Calculated properties

ordered MgSi0.5Ge0.5O3 (R3, No. 146); rSCAN; directional harmonic mean hole mass ⟨1/mh*⟩⁻¹ 2.175 m0
ordered Ga0.5Al0.5P (P-4m2, No. 115), -1% (001) biaxial strain; LDA+SOC; directional harmonic mean hole mass ⟨1/mh*⟩⁻¹ 0.315 m0
RbN3 (P4/mmm, No. 123), at 12 gigapascals; SCAN (remark: doubtful); directional harmonic mean hole mass ⟨1/mh*⟩⁻¹ 1.491 m0
BeZn2S3 (P3m1, No. 156), +2% (10-10) biaxial strain; GLLB-SC; directional harmonic mean hole mass ⟨1/mh*⟩⁻¹ 0.498 m0
PbTiO3 (P4mm, No. 99); r2SCAN meta-GGA; directional harmonic mean hole mass ⟨1/mh*⟩⁻¹ 0.513 m0
rock salt AgCl (Fm-3m, No. 225), at 6 gigapascals; DFT (PBEsol); directional harmonic mean hole mass ⟨1/mh*⟩⁻¹ 0.560 m0; Voigt–Reuss–Hill shear modulus 7.43 GPa; polycrystalline Young's modulus (Hill) 21.68 GPa; elastic stiffness coefficient c11 133.2 GPa; elastic stiffness coefficient c12 64.00 GPa; vs observed: AgCl (Fm-3m) at ambient pressure: Young's modulus = 20 GPa, C12 = 37.65 GPa (single crystal, 230 K); AgCl (rock-salt, Fm-3m) at ambient pressure: C11 = 59.2 GPa (single crystal, 300 K); AgCl (rocksalt, Fm-3m) at ambient pressure: shear modulus = 8.1 GPa
ordered In0.25Ga0.75P (P-4m2, No. 115); DFT-LDA; directional harmonic mean hole mass ⟨1/mh*⟩⁻¹ 0.196 m0
Rb2NaRhF6 (Fm-3m, No. 225); LDA (VWN) (remark: doubtful); directional harmonic mean hole mass ⟨1/mh*⟩⁻¹ 6.683 m0
ordered Cd0.5Zn0.5S (P-4m2, No. 115); DFT (PBE); directional harmonic mean hole mass ⟨1/mh*⟩⁻¹ 0.327 m0
NaN3 (R-3m); DFT (PBEsol); directional harmonic mean hole mass ⟨1/mh*⟩⁻¹ 2.232 m0; elastic stiffness coefficient c11 34.97 GPa; elastic stiffness coefficient c12 12.68 GPa; elastic stiffness coefficient c13 20.34 GPa; elastic stiffness coefficient c33 96.12 GPa
scheelite-type SrWO4; DFT (PBE); directional harmonic mean hole mass ⟨1/mh*⟩⁻¹ 2.717 m0
zircon-type HfSiO4, at 3 gigapascals; DFT (PBEsol) (remark: doubtful); directional harmonic mean hole mass ⟨1/mh*⟩⁻¹ 2.279 m0